Calculated properties

| Formula | System | Theory | Remark | Core-level W 4f7/2 binding energy (from the Fermi level, calibrated to one measured line) [eV] | Core-level W 4f7/2 binding-energy shift (relative to the substrate's own line) [eV] |
|---|---|---|---|---|---|
| W(110) surface with a 1/2 ML (2×1) oxygen overlayer in threefold sites | surface W atom (bonded to 2 O and 10 W, and to Cl of the adsorbate; 1.1 Å below the adsorbate-free surface's top heavy atom) beside reacted MoO2Cl2 (split into ClMoO2 (on W) and Cl (on W)), at a coverage of 0.88/nm² | PBEsol ΔSCF on r²SCAN+rVV10 geometries | its lab check passed, but had no case like this; other products may be lower | 31.90 | 0.50 |